First-principles data

Task: estimate the DFT-r2SCAN result for LiAc2SbO6 (C2/m, #12).
Answer: hole effective mass at 12° from the a axis 1.4 m_0, effective mass of holes in the b direction 1.6 m_0 and hole effective mass mh* at 12° from the (001) normal 3.1 m_0

Task: estimate the DFT-r2SCAN result for Fr3FeH6 (Fm-3m, #225).
Answer: energy above the convex hull 0.0 meV per atom, calculated density 6.23 g/cm³ and formation enthalpy with spin-orbit coupling -0.128 eV per atom

Q: What does DFT-r2SCAN give for Y2Co2B2CN (P4mm, #99)?
A: The resistivity–mean free path product along the worst axis is 58.6 ×10⁻¹⁶ Ω m².

Q: What does DFT-r2SCAN give for TaNbGaC (P63mc, #186)?
A: The bare conduction-electron plasma energy Ep is 4.76 eV, the minimum unscreened plasma energy over polarizations is 2.93 eV, the first (lowest) plasmon energy is 21.08 eV, the solar absorptance at zero transmittance is 47 %, the visible light transmission (VLT) through a 10 nm film is 25 % and the bandwidth of hyperbolic dispersion is 0.00 eV.